IrRhSn4 (P4/mmm) by DFT-LDA (remark: doubtful: it includes the strain energy of another functional's geometry) → heat of formation -0.37 eV/atom
Sc3SeS2 (Cmcm) by SevenNet-l3i5 (machine-learned potential) → heat of formation -1.75 eV/atom